DFT results

Within transition-state theory on HSE06-D3(BJ)//r²SCAN+rVV10, the reaction Ru(dmbd)(CO)3 → Ru(dmbd)(CO)2* + CO (Ru(dmbd)(CO)3 = tricarbonyl(2,3-dimethylbutadiene)ruthenium) at a full inhibitor layer of (dimethylamino)trimethylsilane (bound by SiMe3(NMe2) + H* → SiC3H9* + C2H7N; 2.8 per nm²), less one molecule per cell, on non-crystalline SiO2 with 4.1 surface OH groups per square nanometer (1.45 nm² cell, gas at 10 Pa) (remark: not checked against measurements; from a constrained structure, not a true saddle; one patch of a glass that a learned potential made; the constraint may raise the top; the slab has a lower form; the true top may be higher; with estimated vibrations) is found to have a log10 of the rate constant of the reaction from the adsorbed state in s⁻¹ (250 °C) of -16.5.